Calculated properties

ZrNiAl (P$\bar{6}$2m) by LDA => near-Fermi-level density of states (DOS, window half-width ≈ 0.4 eV) 0.586 states/eV per atom
PtCu6Zn (P4/mmm), neutral Zn vacancy, 32-atom cell by HSE => near-Fermi-level density of states (DOS, window half-width ≈ 0.4 eV) 0.214 states/eV per atom
TiNb$_{2}$Mo (Fm$\bar{3}$m) by optB88-vdW => near-Fermi-level density of states (DOS, window half-width ≈ 0.4 eV) 1.378 states/eV per atom
YPd$_{3}$Ga$_{4}$ (P4/mmm), point defect $\mathrm{Si_{Ga}}$, sublattice concentration 1/16 by SG4 => near-Fermi-level density of states (DOS, window half-width ≈ 0.4 eV) 0.468 states/eV per atom